First-principles data

Within HSE06, V4N (space group Pm-3m) is found to have a calculated band gap of 0.00 eV.
Within WC, Ta₂PdNi₃Al₂ (space group P3m1) is found to have a calculated band gap of 0.00 eV.
Within HSE06, Ag₄AlGa₃Te₈ (space group P1) is found to have a calculated smallest direct gap of 1.395 eV.
Zr3Ta5N8 (space group Amm2) was studied in PBEsol, where its formation energy equals -1.46 eV per atom.
InNi8CuSn2 (space group P3m1) (on the lattice of PdNi8CuSn2) was studied in r2SCAN, where its density of states within about 0.4 eV of the Fermi level equals 0.761 states/eV per atom.
Within rSCAN, LiNbRhGa (space group F4̄3m) is found to have a calculated band gap of 0.57 eV.
Rb₂BaZn₂S₄ (space group P1) was studied in r2SCAN, where its density equals 3.603 g/cm³, its mean distance to the nearest neighbour equals 2.616 Å, its lattice constant a equals 8.196 Å, its lattice constant b equals 8.650 Å and its lattice constant c equals 8.704 Å.
Zr₂TiMoN₄ (space group P2/m) (+3% biaxial strain in the (100) plane, other dimensions held) was studied in r2SCAN, where its mean distance to the nearest neighbour equals 2.233 Å, its shortest distance from Ti to its first shell of neighbours equals 2.200 Å and its longest distance from Ti to its first shell of neighbours equals 2.222 Å.
Ag8Sn (space group I4/mmm) was studied in GFN1-xTB (tight binding), where its volume equals 18.3 Å³ per atom.
Within PET-OMat-S (machine-learned potential), FeRh₃Al₂ (space group P4/mmm) is found to have a shear modulus (Hill average) of 89.70 GPa, a Young's modulus (Hill average) of 231.8 GPa, an elastic constant C11 of 276.0 GPa, an elastic constant C12 of 131.8 GPa, an elastic constant C13 of 147.1 GPa and an elastic constant C33 of 267.2 GPa.
Within MACE-MPA-0 (machine-learned potential), Sr₄TiGeO₈ (space group Cmmm) (remark: without LO-TO splitting) is found to have a highest zone-center phonon frequency of 746 cm⁻¹.
ScHfAu₄Si₂ (space group Amm2) (on the lattice of ScHfPt4Si2) was studied in SevenNet-0 (machine-learned potential), where its shear modulus (Hill average) equals 32.47 GPa, its Young's modulus (Hill average) equals 92.44 GPa, its Poisson's ratio (Hill average) equals 0.424, its longitudinal speed of sound in a polycrystal equals 4.230 km/s, its transverse speed of sound in a polycrystal equals 1.539 km/s and its elastic Debye temperature equals 205.8 K.
Within PBEsol, TiAg₂Al (space group Fm3̄m) (on the lattice of TiCu2Al) is found to have a density of states within about 0.2 eV of the Fermi level of 0.521 states/eV per atom, a mean Fermi velocity of 4.477 10⁵ m/s, a shear modulus (Hill average) of 63.08 GPa, a Young's modulus (Hill average) of 176.8 GPa, an elastic constant C11 of 315.0 GPa and an elastic constant C12 of 291.2 GPa.
NbSbO₅ (space group P4/nmm) was studied in PET-MAD-S 1.6 (machine-learned potential), where its lowest optical phonon at the zone centre (negative if imaginary) equals -98.92 cm⁻¹.
TiRuNi₃Al₃ (space group Amm2) was studied in OFR2 (remark: doubtful: it includes the strain energy of another functional's geometry), where its formation energy equals -0.65 eV per atom.
InV4NiSe8 (space group F-43m) was studied in r2SCAN (remark: doubtful), where its calculated band gap equals 0.00 eV.
Within rSCAN, magnesium titanate (space group P4mm) (remark: doubtful) is found to have a mean electron effective mass of 1.04 electron masses.
Pb₅S₂SeTe₂ (space group I4mm) (at 4 GPa) was studied in HSE06, where its calculated smallest direct gap equals 0.399 eV.
WIr₂Co (space group Cmcm) was studied in r2SCAN, where its density of states within about 0.2 eV of the Fermi level equals 0.809 states/eV per atom.
Within PBEsol, VSi₄ (space group Im3̄m) is found to have a formation energy of -0.02 eV per atom.
Au₇Pt₂ (space group P3̄1m) was studied in HSE06, where its density of states within about 0.2 eV of the Fermi level equals 0.310 states/eV per atom.
Within HSE06, Sr₄ZnCdGe₄O₂S₁₂ (space group P4̄) is found to have a lattice constant a of 9.575 Å, a lattice constant c of 6.239 Å, a density of 3.587 g/cm³ and a mean distance to the nearest neighbour of 2.236 Å.
Within SevenNet-l3i5 (machine-learned potential), Cd6S2SeTe3 (space group P3m1) (+2% uniaxial strain along [0001], other dimensions held) is found to have an energy relative to the unstrained cell of 2.662 meV/atom and a uniaxial stress, positive in tension of 1.336 GPa.
Within HSE06, Sr₂HfTiSe₆ (space group P4mm) (at 1.5 GPa) is found to have a density of states within about 0.2 eV of the Fermi level of 0.057 states/eV per atom.